Computed values

ErGa2Ni (space group Cmcm) / DFT-r2SCAN / ε_2^inter(3 eV): 12 / ε_2^inter(5 eV): 9.1
HgIn4P4S (space group R3m) / r²SCAN+rVV10 shifted to the HSE06 gap / refractive index extrapolated to infinite wavelength: 2.98 / ε_inf: 8.90 / n(589 nm): 3.28 / optical anisotropy Δn in the long-wavelength limit: 0.052 / optical anisotropy Δn (589 nm): 0.108 / direct absorption onset at α = 1 μm⁻¹: 1.26 eV